Computed values

When Mg29Ga2Te32 (P-42m) is calculated with r²SCAN+rVV10, the formation energy is -0.95 eV/atom.
When orthorhombic ZnO (#59) is calculated with DD-r²SCANH with spin-orbit coupling, the offset of the lowest direct gap above the band gap computed with DD-r²SCANH is 0.08 eV.
We ran r²SCAN on orthorhombic TlGaO3 (#62) and found that its ρ is 9.65 g/cc, its energy relative to competing phases is 39 meV/atom and its E_coh is 4.09 eV/atom.
When hexagonal YThCo10 (#191) is calculated with r²SCAN, the formation energy is -0.05 eV/atom.
We ran r²SCAN+rVV10 on monoclinic LiVO2(OH)2 (#4) and found that its cell volume per atom is 10.2 Å3/atom.
We ran r²SCAN on the tetragonal Co2IrPt2(105) surface (#139) (slab: large) and found that its O adsorption energy (r2SCAN) is -0.16 eV.
When interstitial He in Hf2CP (P63/mmc) is calculated with r²SCAN, the binding energy of a single interstitial He atom is -3.05 eV, the V(host + one He atom) − V(host) is 4.3 Å^3 and the change in total magnetic moment of the cell on adding one He atom is 0.00 μ_B.
When a neutral Ga vacancy in Lu2PtGa (Fm-3m) is calculated with r²SCAN, the net moment change per monovacancy (ΔM_vac) is 0.00 μ_B.
When tetragonal Ca2Y2HfCO2N2 (#139) is calculated with r²SCAN, the specific surface energy of the easiest face in its most favourable termination is 0.74 J/m2 and the work function Φ for the most stable facet and termination is 1.09 eV.
When monoclinic HgInGaSe2S2 (#5) is calculated with DD-r²SCANH with spin-orbit coupling, the offset of the lowest direct gap above the band gap computed with DD-r²SCANH is 0.00 eV.
When the (102) surface of TlAgMgHgS4 (I-4) is calculated with r²SCAN, the surface energy σ is 0.42 J/m2.
We ran r²SCAN+rVV10 on the triclinic W2Tc2O13(001) surface (#2) and found that its depth of the valence band maximum below the vacuum level in semilocal DFT is 9.03 eV and its electron affinity E_ea calculated with a semilocal XC functional is 7.42 eV.
When EuTcO3 (Pnma) is calculated with HSE, the net magnetic moment μ is 0.00 μ_B/atom.
When orthorhombic MgInI3 (#62) is calculated with HSE, the theoretical E_g is 2.63 eV.
We ran r²SCAN on rhombohedral Ta4GeC3 (#166) and found that its cell volume per atom is 12.6 Å3/atom.
We ran r²SCAN on monoclinic GeSiB5 (#8) and found that its clamped-ion permittivity ε_∞ computed with the r2SCAN functional is 9.25.
When the tetragonal NbAs(001) surface (#109) is calculated with r²SCAN, the surface energy σ is 2.12 J/m2.
When Ta4MoCN4 (C2) is calculated with r²SCAN, the formation energy is -1.08 eV/atom.
When triclinic Bi6TiF22 (#2) is calculated with r²SCAN, the modulus of rigidity (G) is 25 GPa and the Young's modulus is 60 GPa.
We ran r²SCAN on Hf2SnC MAX phase and found that its net magnetic moment μ is 0.00 μ_B/atom.
We ran r²SCAN on the orthorhombic VIr4Be3(201) surface (#59) and found that its work function Φ is 4.65 eV.
We ran the study of a defect (r²SCAN+rVV10, against HSE06's band edges) on a H interstitial defect (H(i)) in monoclinic ordered Mg0.5Cd0.5Te0.75Se0.25 (#5) and found that its defect formation energy (DFE) with E_F at the center of the band gap, under defect-favoring growth conditions is 1.84 eV.
When hexagonal Dy3Os4Zn5Al7 (#194) is calculated with r²SCAN, the cell volume per atom is 16.7 Å3/atom.
When orthorhombic YCu3Se3 (#62) is calculated with HSE06+D3, the formation energy is -0.88 eV/atom.